r²SCAN+rVV10 predicts that TlIn2TaCl8 [P-1] has a volume of 29.5 Å³/atom.
r²SCAN+rVV10 with HSE06 band edges gives O vacancy in VOF3 [P21/c] (remark: further charges may be stable) a unpaired electrons (charge +2) of 0.00, a unpaired electrons (charge +1) of 1 and a unpaired electrons (charge 0) of 2.
r²SCAN gives a (0001) slab of hcp scandium [P6_3/mmc] (top layer Sc, then Sc) a tensile surface stress averaged over directions of 0.7 N/m.
PBE0 predicts that Si_Hf-Si_Hf in HZO (HfZrO4) [Pc] (ordered alloy phase) (remark: the host may rearrange around Si_Hf–Si_Hf(+2)) has a transition level above valence band (+2/+1) of 1.12 eV.